Computed values

Calculations on gaseous AsMe2(tBu) (name: (tert-butyl)dimethylarsine) with ωB97M-V//ωB97X-D3(BJ) yield an As 4p contribution to the orbital from which the electron is removed in vertical ionisation of 61 %, a C 2p contribution to the orbital from which the electron is removed in vertical ionisation of 18 %, an As 4s contribution to the orbital from which the electron is removed in vertical ionisation of 11 %, a H 1s contribution to the orbital from which the electron is removed in vertical ionisation of 8 % and an rms radius of the orbital vacated by ionization without geometry relaxation of 1.8 angstrom.